{"compound": "Ni2Si (dinickel silicide)", "space_group": "Pnma, no. 62", "system": "diffusion of interstitial Be, axes b < a < c", "method": "PBEsol on r2SCAN geometries", "remark": "not checked against measurements", "migration energy along [010] [eV]": 0.67, "in-plane migration barrier, (100) plane [eV]": 0.95, "Em (3D) [eV]": 0.93, "solution energy at the highest saddle point, relative to bulk Be [eV]": 2.82}
{"compound": "MoSi2 (molybdenum disilicide)", "space_group": "I4/mmm, no. 139", "system": "vacancy-assisted Mg migration, on Si's site, paired with a vacancy of Si", "method": "RPBE on r2SCAN geometries", "remark": "not checked against measurements; activation energies built on it missed their lab check", "in-plane migration barrier, (001) plane [eV]": 0.70, "upper bound on the 3D migration barrier [eV]": 1.90, "highest saddle-point energy for solute jumps, relative to the most stable solute–vacancy pair [eV]": 0.33}